Computed values

AlRhTi2 (F-43m) by r²SCAN -> plasma frequency 2.74 eV, rms Fermi velocity 2.37 ×10⁵ m/s, resistivity times mean free path 16.8 ×10⁻¹⁶ Ω m², spin polarisation of current 70 %
Al5Pt4La2 (Fmmm) by r²SCAN -> states at the Fermi level per eV per atom of its element (La 5d) 0.44, states at the Fermi level per eV per atom of its element (La 4f) 0.070, states at the Fermi level per eV per atom of its element (Pt 5d) 0.19, states at the Fermi level per eV per atom of its element (Al 3p) 0.29
In4Ti5 (I4/mmm) by r²SCAN -> magnetic moment 0.00 μB/atom
Cu5MnSc6 (Immm) by r²SCAN -> largest spin moment within a sphere 3.99 μB
Pu2PdNaS4 (Cmcm) by r²SCAN -> states at the Fermi level 0.65 per eV per atom
double perovskite BiLuSr2O6 by r²SCAN -> quadrupole coupling size (Lu) 219 MHz, highest NQR line (Lu) 45.8 MHz, field gradient Vzz (Bi) 3.14 ×10²¹ V/m², field gradient's asymmetry (Bi) 0.81, quadrupole coupling size (Bi) 32.0 MHz, highest NQR line (Bi) 5.04 MHz
C14H14CdCl2N2O (P-1) by r²SCAN+rVV10 -> electron effective mass 14.00 m_e
PdCa6Si2 (P-62m) by r²SCAN -> states at the Fermi level per eV per atom of its element (Ca 3d) 0.46, states at the Fermi level per eV per atom of its element (Pd 4d) 0.021, states at the Fermi level per eV per atom of its element (Si 3p) 1.13
In4Ag3 (P6/mmm) by r²SCAN -> absorption of a small sphere in water (400 to 700 nm) 8.3 μm²/μm³, absorption of a small sphere in water (700 to 1350 nm) 1.3 μm²/μm³
NpTl3K2O6 (C2/m) by r²SCAN shifted to the HSE06 gap -> calculated onset above band gap 0.97 eV, onset of direct absorption at 10 per μm 3.69 eV, direct absorption at 589 nm 0.00 per μm, efficiency of an ideal solar cell 0.5 μm thick by direct absorption 4.1 %
Pt4La3Sb4 (Immm) by r²SCAN -> states at the Fermi level 0.30 per eV per atom
Ca2ScWO6 (C2/m) by r²SCAN+U shifted to the HSE06 gap -> calculated onset above band gap 1.17 eV, onset of direct absorption at 10 per μm 2.78 eV, direct absorption at 589 nm 0.49 per μm, efficiency of an ideal solar cell 0.5 μm thick by direct absorption 9.8 %
OsKRbF6 (P312) by r²SCAN -> sizes of spin moments (with spin-orbit coupling, Os) 0.96 μB, net spin moment (with spin-orbit coupling) 1.88 μB per formula unit
BiLa3As (Pnma) by r²SCAN+rVV10 -> mean Bader charge (La) 1.20 e, mean Bader charge (Bi) -1.74 e, mean Bader charge (As) -1.85 e
K3ErSi2O7 (P63/mcm) by r²SCAN shifted to the HSE06 gap (remark: 4f levels left out) -> onset of direct absorption at 1 per μm 6.41 eV, calculated onset above band gap 1.03 eV, onset of direct absorption at 10 per μm 7.28 eV, direct absorption at 589 nm 0.00 per μm, efficiency of an ideal solar cell 0.5 μm thick by direct absorption 0.0 %
GdTl2LiCl6 (P-1) by r²SCAN+rVV10 -> mean Bader charge (Li) 0.92 e, mean Bader charge (Tl) 0.79 e, mean Bader charge (Gd) 2.09 e, mean Bader charge (Cl) -0.76 e
Cs2NaScBi2 (Ibam) by r²SCAN+rVV10 -> electrons per atom (filled shells, Bi 6p) 4.5, band centre from the valence band top (filled shells, Bi 6p) -1.14 eV
In4Sc5Y (P4/mmm) by r²SCAN -> elastic constant (C11) 86.9 GPa, elastic constant (C12) 48.0 GPa, elastic constant (C13) 60.3 GPa, elastic constant (C33) 72.6 GPa, elastic constant (C44) 56.6 GPa, elastic constant (C66) 43.4 GPa
MnSO4F (C2/c) by r²SCAN+U -> density 3.41 g/cm³
CuIrCa2 (Amm2) by r²SCAN -> interband ε2 (3 eV) 10, interband ε2 (5 eV) 4.3
Ni8Y3La (R3m) by r²SCAN -> electrons per atom (filled shells, La 5d) 2.8, band centre from the Fermi level (filled shells, La 5d) -2.69 eV, electrons per atom (filled shells, La 4f) 0.3, band centre from the Fermi level (filled shells, La 4f) -1.84 eV, electrons per atom (filled shells, Y 4d) 2.3, band centre from the Fermi level (filled shells, Y 4d) -2.62 eV
Ag3SrBa5 (C2/m) by r²SCAN -> formation energy -0.10 eV/atom
C22H10O4 (P-1) by r²SCAN+rVV10 -> electron density of states mass 2.1 m_e, effective density of conduction states at 300 K 7.4e+19 per cm³, distance to the next conduction band 0.76 eV, hole mass 11 m_e, hole density of states mass 8.8 m_e, effective density of valence states at 300 K 6.6e+20 per cm³
SrLa2Mn6Ge6 (I4/mmm) by r²SCAN -> volume 19.9 Å³/atom